Calculations on the reaction Ge-Se + H2O → Ge-OH + H-Se of one molecule with one Ge-Se bond in GeSe₂ (amorphous) (at the TS for cleavage of one typical Ge–Se bond (length 2.39 Å, Ge–Se–Ge angle 78°, Ge center bound to 4 Se, departing Se to 2 Ge)) with r2SCAN+rVV10 (remark: a learned potential made the glass; the highest of 2 saddles) yield a Bader charge of the attacked Ge of 1.16 e, a Bader charge of the leaving Se of -0.65 e, a Bader charge of the molecule's O of -1.28 e and a Bader charge of the transferred H of 0.59 e.